First-principles data

1. wurtzite gallium mononitride, Sc dopant on a Ga site next to a F interstitial (Sc_Ga–F_i), total magnetic moment 1 μB for q = 0 and 0 μB for q = -1: r2SCAN + one-dimensional multiphonon theory with HSE06 coupling (remark: one charge is never the lowest (negative U); from an extrapolated curve; other routes probably dominate; such values missed their lab check badly, and real capture can be far faster) direct multiphonon capture cross-section at 300 K (hole capture at charge -1) 3.3e-20 cm²